Simulation summary

Q: What does LAK ΔSCF on r2SCAN geometries give for a Zn atom (neighbours O at 1.94, 2.05 and 2.09 Å; H at 1.54 Å; nearest metal Ga at 2.70 Å; 1.54 Å from the defect) at an O vacancy holding one H (charge -1; as H on metal; the missing O was bonded to 2 In and 2 Zn; nearest metals In at 1.7 Å, Zn at 1.8 Å, In at 2.1 Å, Zn at 2.3 Å and Ga at 3.4 Å) in amorphous InGaZnO4 of low density (5.24 g/cm³) (remark: not checked against measurements; a learned potential made the glass; it may ionize in a larger cell; metals trap two of the electrons, and in HSE06 such forms are almost never as stable as charge +1; without the cell's charged background, about 0.2 eV higher per unit of positive charge)?
A: The Zn 2p binding energy relative to the average for zinc in the defect-free film is -0.59 eV.